Computed values

formula, symmetry, functional, largest unsigned sphere-projected magnetic moment among nickel sites [μB], largest unsigned sphere-projected magnetic moment among silver sites [μB]
Ag5Ni2F12, C2/m, HSE, 1.74, 0.60